Simulation summary

With PBEsol+U, we obtain for CeLu₂In₃ (space group P4/mmm, tetragonal) a net magnetic moment of 0.19 μB/atom.

Calculations on LaCuAuSn₂ (space group I4̄m2, tetragonal) with PBEsol yield a density of states within about 0.2 eV of the Fermi level of 0.294 states/eV per atom.

Calculations on Hf₆RhSn₂ (space group P6̄2m, hexagonal) with PBEsol+DMFT yield a largest lasting moment of a d shell in the paramagnet of 0.000 μB, a largest instantaneous moment of a d shell of 1.249 μB and a mass enhancement of the quasiparticles of 1.005.

Calculations on Sc₃Ir₂Zn (space group P4/mmm, tetragonal) with PET-OMat-S (machine-learned potential) yield a shear modulus (Hill average) of 53.18 GPa, a Young's modulus (Hill average) of 139.3 GPa, an elastic constant C11 of 161.2 GPa, an elastic constant C12 of 121.9 GPa, an elastic constant C13 of 86.77 GPa and an elastic constant C33 of 184.5 GPa.

With r2SCAN, we obtain for Tl₄F₃Br (space group Pmmm, orthorhombic) a mean electron effective mass of 0.36 m_e.

Calculations on SnGe₂C₃Si₂ (space group P1, triclinic) (+2.4% biaxial strain parallel to (001)) with HSE06 yield a volume of 14.6 Å³/atom.

With PET-OMat-S (machine-learned potential), we obtain for Sc5Sb4Te (space group I4/m) a volume of 25.5 Å³/atom.

Calculations on Pb₂HgSnTe₄ (space group P2/m, monoclinic) with PBEsol yield a formation energy of -0.25 eV/atom.

Calculations on Bi₃As₅Te₆ (space group Pm, monoclinic) (-2% biaxial strain parallel to (001)) with HSE12 yield a calculated band gap of 0.00 eV.

Calculations on Pt₂Ni₃Al₅ (space group C2/m, monoclinic) (+1.5% biaxial strain parallel to (001)) with HSE06 yield a volume of 13.1 Å³/atom.

When W (Im-3m) is measured, the density is 19.3 g/cm³ (bulk). With r2SCAN, we obtain for tungsten (space group Fd3̄m, cubic) a density of 18.38 g/cm³, a mean distance to the nearest neighbour of 2.752 Å, a lattice constant a of 7.359 Å and a mean distance from the W site to its first shell of neighbours of 2.878 Å.

With r2SCAN, we obtain for W₂CoPtNi₂ (space group P4mm, tetragonal) a lattice constant a of 2.656 Å, a lattice constant c of 11.19 Å, a density of 15.55 g/cm³ and a mean distance to the nearest neighbour of 2.632 Å.

Calculations on RuPt₂AgCu₄ (space group R3̄m, rhombohedral) with r2SCAN yield a volume of 13.5 Å³/atom.

Calculations on MnFe₃CoNi₃ (space group Imm2, orthorhombic) with MACE-MPA-0 (machine-learned potential) yield a lowest optical phonon at the zone centre (negative if imaginary) of 129.5 cm⁻¹.

With PBEsol, we obtain for Ba₃ZnAs₂O (space group P4/mmm, tetragonal) (under 0.5 GPa) an onset of strong absorption (10 per μm) of 1.637 eV, a reflectance at 589 nm of 26.66 %, a refractive index at 589 nm of 2.965, an extinction coefficient at 589 nm of 0.670, a refractive index at 193 nm of 1.296 and an extinction coefficient at 193 nm of 1.650.

With r2SCAN, we obtain for Ba₃As₂S₈ (space group P3̄m1, trigonal) (+1.5% biaxial strain parallel to (0001)) a strain normal to the (0001) plane of -0.460 %.